Calculated properties

| Crystal | Space group | System | Functional | Remark | Result | measured |
|---|---|---|---|---|---|---|
| monoclinic thallium nickel fluoride (Tl₂Ni₃F₈) | C2/m | - | r2SCAN+U | the magnetic order is undecided | magnetic moment 0.46 μB per atom | - |
| hexagonal tantalum ruthenium silicide (TaRuSi) | P6̄2m | no spin | r2SCAN | - | formation energy -0.68 eV per atom | - |
| triclinic barium bismuth aluminum oxide (Ba₁₆BiAl₃₁O₆₄) | P1 | - | HSE06 | - | calculated band gap with spin-orbit coupling 4.63 eV | - |
| orthorhombic sodium vanadium oxide (NaV₃O₇) | Pnma | - | r2SCAN+U | - | density 3.46 g/cm³; energy above competing phases 36 meV/atom | - |
| triclinic Y₁₆SiC₇S₈ | P1̄ | - | HSE06 | - | volume 19.5 Å³ per atom | - |
| monoclinic rubidium silver copper telluride (RbAg₂CuTe₂) | C2/m | - | harmonic phonons in HSE06 (as a correction to r2SCAN's) | - | lowest optical phonon at Γ (negative if imaginary) by HSE06 25 cm⁻¹; highest phonon at Γ without the LO shift by HSE06 151 cm⁻¹; lowest phonon among the waves that double the cell (negative if imaginary) by HSE06 13 cm⁻¹; most imaginary phonon (negative, or 0 if there is none) by HSE06 0 cm⁻¹; top of the phonon spectrum by HSE06 164 cm⁻¹; mean phonon frequency by HSE06 83 cm⁻¹ | - |
| rhombohedral HgTi(BO₃)₂ | R3̄ | - | r2SCAN | - | volume 10.4 Å³ per atom | - |
| orthorhombic praseodymium gallium oxide (Pr₃GaO₆) | Cmc2₁ | (110) face | r2SCAN+rVV10 | - | surface energy 1.21 J/m² | - |
| tetragonal Fe₂CoAl intermetallic | P4/nmm | (100) face | RPBE | - | adsorption energy of H by RPBE -0.65 eV; adsorption energy of OH by RPBE -0.55 eV; adsorption energy of H less that of OH by RPBE -0.10 eV | - |
| monoclinic indium aluminum antimonide (InAl₂Sb₃) | Cc | (331̄) face | r2SCAN | - | surface energy 0.58 J/m² | - |
| monoclinic holmium bismuth telluride (Ho₅BiTe₅) | C2/m | - | r2SCAN+rVV10 | - | bulk modulus 56 GPa | - |
| orthorhombic calcium platinum silicide (CaPt₄Si₂) | Pnma | (410) face | r2SCAN | - | surface energy 1.18 J/m² | - |
| HfSn | P213 | (100) surface | r2SCAN | - | surface energy 1.18 J/m² | - |
| α-TeO2 | P41212 | no spin | r2SCAN+U | - | formation energy -1.16 eV per atom | TeO2 (P41212): formation enthalpy = -322.6 kJ/mol, or -1.115 eV/atom (298 K) |
| monoclinic yttrium carbodiimide | C2/m | Cuᵢ | r2SCAN | in a cell of 22 atoms | volume that one added Cu atom takes up 6.2 Å³ | - |
| Sr4In2N | I41/amd | - | r2SCAN+rVV10 | - | magnetic moment 0.00 μB per atom | - |
| Bi16Ge16RuTe47 | P1 | - | r2SCAN+rVV10 | the magnetic order is undecided | largest atomic moment 0.80 μB; magnetisation 0.00 T; size of the spin polarisation at Fermi level 12 %; lead of parallel spins over the best other order 0.0 meV per magnetic atom | - |
| layered perovskite K₂MgF₄ | - | - | TDDFT on the F centre (PBE0, in an embedded cluster) | - | mean energy of the F centre's absorption band by TDDFT 3.72 eV; photon energy of the lowest part of the F centre's band by TDDFT 3.58 eV; splitting of the F centre's band by TDDFT 0.43 eV | - |
| tetragonal sodium tin selenide (NaSn₃Se₄) | I4/mmm | (105) face | r2SCAN+rVV10 | - | work function 4.50 eV | - |
| Ga2GeSe | I-42d | temperature: 300, doping: 20 | r2SCAN | - | complexity factor with 10²⁰ electrons per cm³ at 300 K 5.8; ratio of the best axis's peak power factor with electrons at 300 K to the worst axis's at that doping 1.0; complexity factor with 10²⁰ holes per cm³ at 300 K 3.3; ratio of the best axis's peak power factor with holes at 300 K to the worst axis's at that doping 1.1 | - |
| orthorhombic ordered Ba₁.₅Ca₀.₅Ge | Ibam | - | r2SCAN+rVV10 | - | elongation of the equilibrium shape 1.08; flatness of the equilibrium shape 1.013; share of the equilibrium shape on its main form of face 73 %; mean surface energy of the equilibrium shape 0.58 J/m²; formation energy of a 5 nm particle -0.473 eV per atom; sphericity of the equilibrium shape 0.92 | - |
| tetragonal NbRh₄In₃ intermetallic | I4/mmm | - | r2SCAN | - | formation energy -0.53 eV per atom | - |
| SrSe3 | P-421m | (100) surface | r2SCAN | - | surface energy 0.33 J/m² | - |
| hexagonal Hf₃Co₂Zn₃ intermetallic | P6̄2m | (101̄0) face | r2SCAN | - | work function 4.12 eV | - |
| tetragonal Al₂GeTe | I4̄2d | - | r2SCAN | - | electronic permittivity by r2SCAN 9.94 | - |
| B2 cobalt aluminide | - | V(Co)⁰, Co-rich | r2SCAN | - | formation energy 1.37 eV | - |
| PbTe2 | I4/mcm | - | r2SCAN+rVV10 | - | share of the equilibrium shape on {001} 0.5 % | - |
| monoclinic strontium magnesium zinc selenide (SrMg₁₁Zn₁₂Se₂₄) | Pm | - | HSEsol | - | calculated band gap with spin-orbit coupling 2.70 eV; density 4.29 g/cm³; energy above competing phases 51 meV/atom | - |
| orthorhombic cesium copper tin telluride (Cs₂Cu₂SnTe₄) | Ibam | no spin | r2SCAN+rVV10 | - | density 5.53 g/cm³; cohesive energy 3.16 eV/atom | - |
| CdCrO4 | I41/a | (112) surface, no spin | r2SCAN | - | surface energy 0.43 J/m² | - |
| tetragonal Ag₂GaBS₄ | I4̄ | - | r2SCAN+rVV10 | - | formation energy -0.48 eV per atom | - |
| orthorhombic manganese iron germanide (MnFe₂Ge₃) | Cmmm | dilute Te impurity | r2SCAN | - | heat of solution of Te on Ge's site 0.31 eV; heat of solution of Te on Ge's site at saturation 1.15 eV; change of volume by one atom of Te on Ge's site 8.6 Å³ | - |